Simulation summary

- Ti2Ag [I4/mmm]: r2SCAN+SOC D(E) averaged from about 0.4 eV below to about 0.4 eV above EF 0.736 states/eV per atom
- TiWB2 [Amm2], neutral W vacancy, 28-atom cell: DFT-PBEsol D(E) averaged from about 0.4 eV below to about 0.4 eV above EF 0.291 states/eV per atom
- Ag3PO4 [No. 161], substitutional As impurity at the P site, 1 of 8 replaced: DFT (r2SCAN) unit-cell edge length a 8.529 Å, unit-cell parameter c 10.48 Å, average bond length at the dopant site (4 nearest neighbors) 1.701 Å, atomic volume change ΔΩ/Ω0 0.677 %
- ordered V3Sn0.5Ge0.5 [No. 200], substitutional Zn impurity at the Ge site, 1 of 4 replaced: DFT (r2SCAN) unit-cell edge length a 4.842 Å, average bond length at the dopant site (12 nearest neighbors) 2.721 Å, atomic volume change ΔΩ/Ω0 0.227 %
- RbNaPtAs2 [No. 15], neutral interstitial Li atom, 30-atom supercell, elemental reference states: MACE-MPA-0 (machine-learned potential) defect formation enthalpy ΔHf 0.3 eV
- (100)-oriented CdNiF4 surface [No. 65], film thickness 10.4 Å: r2SCAN+rVV10 calculated bandgap 2.0 eV
- niggliite (PtSn), substitutional Hf impurity at the Sn site, 1 of 16 replaced: hybrid DFT (HSE06) D(E) averaged from about 0.4 eV below to about 0.4 eV above EF 0.282 states/eV per atom
- (311)-oriented L12 VIr3 surface, film thickness 6.9 Å: MACE-MPA-0 (machine-learned potential) specific surface energy 3.0 J/m^2
- HfGe3Si2N8 [No. 160]: BEEF-vdW calculated largest energy gap near the Fermi level 2.015 eV, calculated E_gap (HOMO-LUMO) 2.015 eV
- V7Zn [No. 166], neutral vanadium vacancy (next to 7 V and 1 Zn), 32-atom supercell, Zn-rich conditions: PET-MAD-S 1.6 (machine-learned potential) defect formation enthalpy ΔHf 2.3 eV
- Ba4GeBr4 [No. 12]: hybrid DFT (HSE06) calculated largest energy gap near the Fermi level 0.852 eV, calculated E_gap (HOMO-LUMO) 0.852 eV
- (100)-oriented Mg2C3 surface [No. 12], film thickness 9.3 Å: N12-SX calculated direct band gap 1.859 eV
- CuAl7 [Fm-3m], neutral Cu-on-Al antisite (next to 10 Al and 2 Cu), 64-atom cell: SG4 D(E) averaged from about 0.4 eV below to about 0.4 eV above EF 0.384 states/eV per atom
- LaRh6Ge3As [No. 187], substitutional Al impurity at the Ge site, 1 of 9 replaced: HSEsol D(E) averaged from about 0.4 eV below to about 0.4 eV above EF 0.256 states/eV per atom
- Sr2IrO3, (100) film, about 7 Å thick (on the ordered crystal's own axes), with Cu for the outermost Ir: DFT-PBEsol (remark: doubtful) spin polarization P close to the Fermi level 33.46 %, maximum local spin moment 0.244 Bohr magnetons
- ordered MgS0.2Te0.8 [No. 44]: GW (G0W0@r2SCAN) calculated bandgap 3.5 eV